DFT results

At the DFT-HSE06 level, Ni4BPb in P4/mmm shows a C33 of 229.4 GPa, a C44 of 15.83 GPa, a polycrystalline Poisson's ratio ν (Hill average) of 0.390, a longitudinal wave velocity of the polycrystalline aggregate of 4.532 km s⁻¹, a polycrystalline transverse sound velocity of 1.927 km s⁻¹ and a Debye temperature from elastic constants of 277.5 K. At the HSE12 level, BaBiN₃ in Pm-3m (remark: without LO-TO splitting) shows a top zone-centre optical mode of 570 cm⁻¹. At the DFT-r2SCAN level, CuZnF₅ in C2/m shows a mean density of states in a window of roughly ±0.2 eV centred on EF of 0.149 states/eV per atom, a degree of spin polarisation around EF of 37.82 % and a maximum spin magnetic moment on a single atom of 0.923 μ_B. At the DFT-HSE06 level, CdZr3S in Cmcm shows a mean density of states in a window of roughly ±0.2 eV centred on EF of 0.634 states/eV per atom.